DFT results

orthorhombic BaBi4Cd3K (space group Cmc21) by r2SCAN+rVV10 → formation energy -0.4 eV per atom
monoclinic Fe4Li2O7 (space group P21) by r2SCAN+U → formation energy -1.8 eV per atom
Cs2Ti2BeAs4 (space group P42/mcm) by r2SCAN+rVV10 → formation energy -0.7 eV per atom
monoclinic Mo3S4 (space group Cm) by r²SCAN → formation energy -0.7 eV per atom
cubic Ag7Gd4Mg5 (space group P-43m) by GGA-PBE → formation energy -0.3 eV per atom
cubic AlO2Tl (space group Fd-3m) by HSE → formation energy -2.1 eV per atom
CePO (space group Cmce) by r2SCAN+rVV10 → formation energy -2.5 eV per atom
LiNbO3-type LiO3Os (space group R3c) by HSE → formation energy -1.4 eV per atom
orthorhombic BiBrO (space group Pnma) by r²SCAN → formation energy -1.2 eV per atom [lab value: BiBrO (P4/nmm): formation enthalpy -297 kJ/mol]
α-N3Na by r2SCAN+rVV10 → formation energy -0.2 eV per atom [lab value: N3Na (R-3m): formation enthalpy 21.25 kJ/mol, or 0.05507 eV/atom (298 K)]
monoclinic AsCoTe (space group P21/c) by GGA-PBEsol → formation energy -0.3 eV per atom
Fr2CdSnPo4 (space group C2) by r²SCAN → formation energy -0.6 eV per atom
hexagonal BCLi (space group P63/mmc) by GGA-PBE → formation energy -0.4 eV per atom
cubic Cl6CoCs2Hg (space group Fm-3m) by r2SCAN+rVV10 → formation energy -1.6 eV per atom
trigonal NaO6VW (space group P3) by r²SCAN → formation energy -2.4 eV per atom
cubic AcAuSn (space group F-43m) by r2SCAN+rVV10 → formation energy -0.9 eV per atom
KNaO (space group P4/nmm) by r2SCAN+rVV10 → formation energy -1.3 eV per atom
rhombohedral MgO3V (space group R3c) by r²SCAN → formation energy -2.8 eV per atom
orthorhombic Cu5SmSn (space group Pnma) by r²SCAN → formation energy -0.3 eV per atom
monoclinic Al4O8Ti (space group C2/m) by HSE → formation energy -3.1 eV per atom
hexagonal N4Na3NbSn2 (space group P63/mmc) by r²SCAN → formation energy -0.5 eV per atom
rhombohedral SbSe3Tl3 (space group R3m) by optB86b-vdW → formation energy -0.2 eV per atom
rhombohedral FeLuNi6Sc (space group R-3m) by r²SCAN → formation energy -0.3 eV per atom
triclinic Ga2Mn3O8 (space group P-1) by r²SCAN → formation energy -1.9 eV per atom